## BaMnBiF in P4/nmm
r²SCAN+rVV10 results
formation enthalpy: -1.98 eV/atom

## PbTe0.629S0.371 in Fm-3m, random alloy
r²SCAN+rVV10 results
formation enthalpy: -0.52 eV/atom

## HfSiGe in Cmcm, statistically disordered mixed crystal
r2SCAN results
formation enthalpy: -0.51 eV/atom

## orthorhombic calcium rhodium oxide (CaRhO3) in Cmcm
r2SCAN results
formation enthalpy: -1.92 eV/atom

## CoPO4 in Pnma
r²SCAN+U results
formation enthalpy: -1.90 eV/atom

## Ta2V0.75Co0.25O6 in P42/mnm, random alloy
r²SCAN+U results
formation enthalpy: -2.98 eV/atom

## α-MnAs
r2SCAN results
formation enthalpy: -0.45 eV/atom
experimental value: formation enthalpy -57.7 kJ/mol, or -0.299 eV/atom (NiAs type, 298 K)

## RuxMn1−xSi (x = 0.25) in P213, statistically disordered mixed crystal
r2SCAN results
formation enthalpy: -0.41 eV/atom

## Ti2.5Zr2.5Ge3 in P63/mcm, statistically disordered mixed crystal
r2SCAN results
formation enthalpy: -0.77 eV/atom

## GdVxTi1−xO3 (x = 0.375) in Pnma, statistically disordered mixed crystal
r²SCAN+U results
formation enthalpy: -3.44 eV/atom

## tetragonal lead selenide (PbSe2) in I4/mcm
r²SCAN+rVV10 results
formation enthalpy: -0.42 eV/atom

## orthorhombic platinum vanadium telluride (PtVTe5) in Cmcm
r²SCAN+rVV10 results
formation enthalpy: -0.31 eV/atom

## Ti3SiN2 in P63/mmc
r2SCAN results
formation enthalpy: -1.52 eV/atom

## Cu0.875Ag0.125AlS2 in I-42d, random alloy
r2SCAN results
formation enthalpy: -0.96 eV/atom

## rhombohedral bismuth tin sulfide (Bi2SnS4) in R-3m
r²SCAN+rVV10 results
formation enthalpy: -0.42 eV/atom

## Ca1−xLax (x = 0.254) in Fm-3m, statistically disordered mixed crystal
r2SCAN results
formation enthalpy: 0.06 eV/atom

## orthorhombic bismuth ruthenium oxide (Bi3RuO7) in C2221
r2SCAN results
formation enthalpy: -1.24 eV/atom

## Y0.375Bi0.625VO4 in I41/amd, random alloy
r2SCAN results
formation enthalpy: -2.55 eV/atom

## Na2TeI6 in R-3
r²SCAN+rVV10 results
formation enthalpy: -0.73 eV/atom

## Zr2N2S in P63/mmc
r2SCAN results
formation enthalpy: -1.98 eV/atom

## Zn(CrxFe1−x)2O4 (x = 0.75) in Fd-3m, statistically disordered mixed crystal
r²SCAN+U results
formation enthalpy: -2.12 eV/atom

## orthorhombic barium ruthenium oxide (Ba4Ru3O10) in Cmce
r2SCAN results
formation enthalpy: -2.16 eV/atom

## Mg0.375Zn0.625Se in P63mc, random alloy
r²SCAN+rVV10 results
formation enthalpy: -1.05 eV/atom

## Ti2Al0.75In0.25C in P63/mmc, random alloy
r2SCAN results
formation enthalpy: -0.79 eV/atom

## kappa-Co3AlC in Pm-3m
r2SCAN results
formation enthalpy: -0.10 eV/atom

## W1−xFex (x = 0.75) in Im-3m, statistically disordered mixed crystal
r2SCAN results
formation enthalpy: 0.12 eV/atom

## orthorhombic Mn2GeO4 in Pbam
r²SCAN+U results
formation enthalpy: -1.99 eV/atom

## EuGa2I6 in R3
r²SCAN+rVV10 results
formation enthalpy: -0.97 eV/atom

## HgxMg1−xS (x = 0.745) in F-43m, statistically disordered mixed crystal
r²SCAN+rVV10 results
formation enthalpy: -0.56 eV/atom

## MgIn2Te4 in R-3m
r²SCAN+rVV10 results
formation enthalpy: -0.59 eV/atom

## rhombohedral molybdenum nitride (Mo3N2) in R-3m
r2SCAN results
formation enthalpy: -0.42 eV/atom

## CuCrSe2 in R3m
r2SCAN results
formation enthalpy: -0.58 eV/atom